DFT results

harmonic transition-state theory on RPBE//rev-vdW-DF2 run on reaction SiH3Cl* → SiH2Cl* + H* on Si-terminated NbSi2(10-12) precovered with 7.8 CH3 per nm², simulation cell of 1.53 nm² in the surface plane (remark: the surface itself rearranges; the layer rearranges into a higher form than its reference, and a lower one may exist; may include a further rebuilding of the surface; the reactant is unbound in this method, so this means little) finished: log10 of the forward rate constant in s⁻¹ at 200 °C = 13.0, log10 of the forward rate constant in s⁻¹ at 300 °C = 13.1, log10 of the forward rate constant in s⁻¹ at 400 °C = 13.1
HSE06 ΔSCF on r2SCAN+rVV10 geometries run on H/Si(100)-(2×1) (1 ML, one H per dimer atom), F atom (bonded to Si of the surface) of adsorbed atomic F, surface coverage 0.85 nm⁻² (remark: not checked against measurements; a bond of the surface opens) finished: F 1s binding energy minus that of F bonded to H in gaseous HF = -4.20 eV
ωB97M-V/C-PCM//B3LYP-D4 run on Si-O hydrolysis in Si(OH)3-OSi(NH2)3 (SiON cluster model, aqueous, H3PO4-assisted), associative attack at 1 molar etchant, with 3 more water molecules included explicitly (remark: this method missed its lab check) finished: free energy of activation ΔG_act (25 °C, max. rise from reactants or any prior minimum) = 95.9 kJ mol⁻¹, log10 k (Eyring, per bond, k in s⁻¹, 25 °C, 1 M etchant) = -4.0
RPBE ΔSCF on r2SCAN+rVV10 geometries run on pristine W(110), N atom (bonded to H, C and N, and to W of the surface) of intact adsorbed benzotriazole, surface coverage 0.88 nm⁻² (remark: not checked against measurements) finished: core-level N 1s binding-energy shift (relative to N bonded to H, C and N in gaseous benzotriazole, after adding the adsorbate-free surface's work function) = -1.56 eV